Calculated properties

[r2SCAN] Hf3CdB4Bi (space group P3m1): total magnetic moment per atom = 0.00 μB per atom
[r2SCANh] BaPbS4 (space group I4): total magnetic moment per atom = 0.00 μB per atom
[r2SCAN+rVV10] Ta3Pd6Hg2 (space group Immm): total magnetic moment per atom = 0.00 μB per atom
[r2SCAN] Zr2CSb2 (space group P-3m1): total magnetic moment per atom = 0.00 μB per atom
[r2SCAN+rVV10] PrAg3Se3 (space group P-31m) (remark: 4f moments left out): total magnetic moment per atom = 0.00 μB per atom
[r2SCAN] Li2BiSbO6 (space group P2221): total magnetic moment per atom = 0.00 μB per atom
[r2SCAN] LiMgAlO3 (space group P3112): total magnetic moment per atom = 0.00 μB per atom
[r2SCAN] V4Ru2Pt3 (space group I4/mmm): total magnetic moment per atom = 0.03 μB per atom
[r2SCAN+rVV10] TlHo2(AsO4)3 (space group Fddd) (remark: 4f moments left out): total magnetic moment per atom = 0.00 μB per atom
[r2SCAN+rVV10] Ba2O (space group Ibam) (remark: the magnetic order is undecided): total magnetic moment per atom = 0.07 μB per atom
[r2SCAN] Mg2Ge3O8 (space group P4332): total magnetic moment per atom = 0.00 μB per atom
[r2SCAN+rVV10] Cs4(NH2)2S (space group P4/mbm): total magnetic moment per atom = 0.00 μB per atom
[r2SCAN] Ti16Ru15Te (space group Fm-3m): total magnetic moment per atom = 0.00 μB per atom
[r2SCAN] SbO(AsO4) (space group P41212): total magnetic moment per atom = 0.00 μB per atom
[r2SCAN+D4] CdI2 (cadmium(II) iodide) (space group P42/nmc): total magnetic moment per atom = 0.00 μB per atom
[r2SCAN] W2ReSi6 (space group C222): total magnetic moment per atom = 0.00 μB per atom
[r2SCAN+U] Sr7Cu6Ti6O17S6 (space group Immm): total magnetic moment per atom = 0.00 μB per atom
[r2SCAN] Ba2Ge4MoSi3O18 (space group Pm) (remark: the magnetic order is undecided): total magnetic moment per atom = 0.07 μB per atom
[r2SCAN] ScHfB3 (space group Cmcm): total magnetic moment per atom = 0.00 μB per atom
[r2SCAN+rVV10] Y12O11(O2)7 (space group P1): total magnetic moment per atom = 0.00 μB per atom
[r2SCAN] SbBO4 (space group I41/amd): total magnetic moment per atom = 0.00 μB per atom
[r2SCAN] NiSi2B29As31 (space group Cm): total magnetic moment per atom = 0.00 μB per atom
[r2SCAN] Ru2Re3O12 (space group Cmm2) (remark: the magnetic order is undecided): total magnetic moment per atom = 0.06 μB per atom
[r2SCAN+rVV10] AgIn3Se5 (space group Cm): total magnetic moment per atom = 0.00 μB per atom